Computed values

| Crystal | System | Theory | Remark | in-plane film stress, averaged over the two in-plane directions (tensile > 0) [GPa] |
|---|---|---|---|---|
| tetragonal (P42/nmc) ZrO2 | clamped to the polar phase's (101) plane at +1% biaxial strain, in its own lowest orientation | r2SCAN+rVV10 | - | 2.2 |
| La-doped tetragonal (P42/nmc) ZrO₂ with La on 12.5% of cation sites and compensating vacancies on 3.12% of O sites | clamped to the polar phase's (111) plane at +2% biaxial strain, in its own lowest orientation, one quasi-random Zr28La4O62 cell | r2SCAN+rVV10 | the tetragonal cell is distorted, and is tetragonal only on average | 4.4 |